{"formula": "OH-terminated α-cristobalite SiO₂(101) with 4.9 single Si-OH groups per nm²", "case": "band of the symmetric C-H stretch of CH2 bonded to two C (2 modes per cell) at the reacting site after the step O-H* + SiMe3(NC4H8) → O-SiMe2(NC4H8)* + CH4, computational cell 1.6 nm² in area", "xc": "DFT (PBEsol)", "remark": "not checked against measurements; the product may have lower forms; rough, from few k-points", "infrared intensity (per cell, summed over both in-plane directions) [km/mol]": 38}
{"formula": "β-Si₃N₄(0001) with NH₂ and NH coverages of 6.0 and 6.0 nm⁻²", "case": "band of the C-C stretch of CH3 bonded to C (mixed with the rock of CH3 bonded to C; bend of CH bonded to two C and Ru; one mode per cell) at the reacting site after the step N-H* + Ru(EtCp)(dmpd) → N-Ru(EtCp)* + Hdmpd (dmpd = 2,4-dimethylpentadienyl), computational cell 1.5 nm² in area", "xc": "rev-vdW-DF2", "remark": "not checked against measurements; the product may have lower forms", "infrared intensity (per cell, field normal to the surface) [km/mol]": 0.4}
{"formula": "Si(111), with one OH on each top Si atom", "case": "band of the O-H stretch of OH bonded to Si (5 modes per cell) at the reacting site before the step O-H* + MoO2Cl2 → O-MoO2Cl* + HCl, 1.2 nm² cell", "xc": "r2SCAN+rVV10", "remark": "not checked against measurements; an idealized termination", "infrared intensity (per cell, field normal to the surface) [km/mol]": 79}
{"formula": "Ru(0001) (clean)", "case": "band of the W-F stretch of F bonded to Ru and W (mixed with the skeletal bend at W bonded to five F and three Ru; the lower in wavenumber of 2 such; one mode per cell) at the reacting site before the step WF5* → WF4* + F* (earlier: WF6 dissociates at its bond to F), computational cell 1.0 nm² in area", "xc": "DFT (PBEsol)", "remark": "not checked against measurements", "infrared intensity (per cell, field normal to the surface) [km/mol]": 0.0}
{"formula": "a-InGaZnO₄ with 6.9 surface OH sites per nm²", "case": "band of the O-H stretch of OH bonded to Ga and In (2 modes per cell) at the reacting site before the step O-H* + AlMe3 → O-AlMe2* + CH4, computational cell 1.2 nm² in area", "xc": "rev-vdW-DF2", "remark": "not checked against measurements; one small patch, and a learned potential made the glass", "infrared intensity (per cell, field normal to the surface) [km/mol]": 35}
{"formula": "a-HfO₂ with 6.7 surface OH sites per nm²", "case": "band of the rock of CH3 bonded to Si (the 3rd highest in wavenumber of 3 such; one mode per cell) at the reacting site after the step O-H* + SiMe3(NMe2) → O-SiMe3* + HNMe2, computational cell 1.2 nm² in area", "xc": "DFT (PBEsol)", "remark": "not checked against measurements; one small patch, and a learned potential made the glass; the product may have lower forms", "infrared intensity (per cell, field normal to the surface) [km/mol]": 0.3}